Calculated properties

- a-MoO3 with 4.1 OH/nm² (Mo native oxide model), reaction O-[C3H9Si]* + Hf(NMe2)4 → O-Hf(NMe2)3* + [C3H9Si]NMe2 (Hf(NMe2)4 = tetrakis(dimethylamido)hafnium) at a full inhibitor layer of (dimethylamino)trimethylsilane (bound by SiMe3(NMe2) + H* → SiC3H9* + C2H7N; 2.7 per nm²), less one molecule per cell,, 1.46 nm² periodic slab model: HSE06-D3(BJ)//r2SCAN+rVV10 (remark: not checked against measurements; from a constrained structure, not a true saddle; its electronic state is in doubt; may be too low, as electrons probably enter the slab's coarsely sampled conduction band; one patch of a glass that a learned potential made) transition-state energy (relative to the separated reactants) 1.63 eV, activation barrier (from the adsorbed state) 2.88 eV
- a shorted capacitor of tetragonal (P4mm) KNbO3 (001) between Ag(001) electrodes, 17 cation planes thick, ending in KO, fcc Ag strained to fit the film, abrupt single-domain model: r2SCAN+rVV10 (remark: not checked against measurements; carriers spilled into the film in r2SCAN+rVV10, so barriers and fields reflect a pinned band edge, not the interface) out-of-plane zero-field polarization of the structure in the film's middle 20.8 μC/cm²
- intermediate in the aqueous oxidation of the Si-Si bond of Si(SiH3)(OH)F-SiH3 (a cluster model of silicon) by H2O2, 3 further explicit waters, etchant at 1 mol/L, multistep oxidation; at this point: adduct: ωB97M-V/SMD//B3LYP-D4 Si-Si Wiberg bond order (bond to the leaving group) 0.88, intrinsic atomic orbital charge on the central Si 1.14 e, intrinsic atomic orbital charge on the leaving Si 0.30 e
- gaseous ZrClBr2, name: dibromochlorozirconium: binary-encounter-Bethe (BEB) theory on Hartree-Fock orbitals with an ωB97M-V threshold (remark: not checked against measurements; Hartree-Fock's electronic state may differ from DFT's) electron-impact ionization rate coefficient (Maxwellian electrons, kT = 2 eV) 4.7e-16 m³/s, electron-impact ionization rate coefficient (Maxwellian electrons, kT = 3 eV) 3.7e-15 m³/s, electron-impact ionization rate coefficient (Maxwellian electrons, kT = 5 eV) 2.3e-14 m³/s, electron-impact ionization rate coefficient (Maxwellian electrons, kT = 10 eV) 1.1e-13 m³/s